Computed values

* InGaZnO4 in a low-density amorphous state at 5.53 g/cm³, O atom (bonded to 2 In, 1 Ga and 1 Zn; 2.61 Å from the defect) at interstitial H (charge -1; as a hydroxyl; nearest metals In at 2.5 Å, In at 2.7 Å, Ga at 2.9 Å, In at 3.0 Å and Ga at 3.0 Å): HSE06 on r2SCAN geometries (remark: such values missed their lab check; a learned potential made the glass; it may ionize in a larger cell; metals trap two of the electrons, and in HSE06 such forms are almost never as stable as charge +1; the sign means little, as η is near 1) ¹⁷O NMR quadrupolar coupling parameter C_Q -2.06 MHz